protolysis reaction In(CH3)3(g) + CH3CH(CH3)OH(g) → In(CH3CH(CH3)O)(CH3)2(g) + CH4(g) by ωB97X-D3(BJ) -> In-C distance (reacting bond in the first reactant) 2.15 Å, In-C Mayer bond order (reacting bond in the first reactant) 1.03, Hirshfeld charge on the In in the first reactant 0.60 e, H-O distance (reacting bond in the second reactant) 0.96 Å, H-O Mayer bond order (reacting bond in the second reactant) 0.98